hexagonal lanthanum sesquioxide (space group P$\bar{3}$m1, #164), complex formed by a hafnium substitutional on lanthanum and an interstitial hydrogen atom (Hf$_{\mathrm{La}}$–H$_{\mathrm{i}}$), charge -1, spin 1/2, about Cs symmetry, nucleus: La with 7 O at 2.39 to 2.93 Å, with the most spin, mean of 2 alike
functional: hybrid DFT (HSE06)
remark: hardly checked against measurements for such a metal; a lower, rearranged state exists; the cell is far too small for this state; the orbital term is left out, and may be large; the isotropic part lacks core polarization
¹³⁹La isotropic hyperfine coupling constant: 18.5 MHz
b(¹³⁹La) (A∥ = a$_{iso}$ + 2b): 8.52 MHz